First-principles data

Calculations on Sc3Ru3AlGe2 (space group P-62m, No. 189) with r²SCAN yield an Im ε_inter at ħω = 3 eV of 23 and an Im ε_inter at ħω = 5 eV of 7.7.

With r²SCAN, we obtain for PdPt2As (space group Cmcm, No. 63) a real part ε1 of the complex permittivity for 633 nm light of -2.4 and an imaginary part of the relative permittivity at 633 nm of 23.